Calculated properties

## CdPdCa [Pnma], r2SCAN-relaxed structure, b < a < c
LAK results
ballistic conductance per area (across the (001) plane): 0.475 ×10¹⁵ S/m²
ballistic conductance per area (across the (100) plane): 0.448 ×10¹⁵ S/m²
ballistic conductance per area (across the (010) plane): 0.484 ×10¹⁵ S/m²
ballistic conductance per area (across the (110) plane): 0.517 ×10¹⁵ S/m²
ballistic conductance per area (across the (101) plane): 0.454 ×10¹⁵ S/m²
ballistic conductance per area (across the (011) plane): 0.502 ×10¹⁵ S/m²

## Pd<sub>2</sub>Mo<sub>3</sub>N [P4<sub>1</sub>32], at the r2SCAN equilibrium geometry
r2SCAN with spin–orbit coupling results
ballistic conductance per area (across the (001) plane): 0.144 ×10¹⁵ S/m²
ballistic conductance per area (across the (110) plane): 0.134 ×10¹⁵ S/m²
ballistic conductance per area (across the (111) plane): 0.138 ×10¹⁵ S/m²

## fcc calcium [Fm-3m]
r2SCAN with spin–orbit coupling results
remark: not checked against measurements
ballistic conductance per area (across the (001) plane): 0.618 ×10¹⁵ S/m²
ballistic conductance per area (across the (110) plane): 0.582 ×10¹⁵ S/m²
ballistic conductance per area (across the (111) plane): 0.576 ×10¹⁵ S/m²
ballistic conductance per area (mean over all planes): 0.590 ×10¹⁵ S/m²

## Al<sub>2</sub>YSi<sub>2</sub> [P-3m1], at the r2SCAN equilibrium geometry
DFT-HSE06 results
ballistic conductance per area (across the (0001) plane): 0.144 ×10¹⁵ S/m²
ballistic conductance per area (across the (10-10) plane): 0.520 ×10¹⁵ S/m²
ballistic conductance per area (across the (11-20) plane): 0.524 ×10¹⁵ S/m²
ballistic conductance per area (across the (10-11) plane): 0.463 ×10¹⁵ S/m²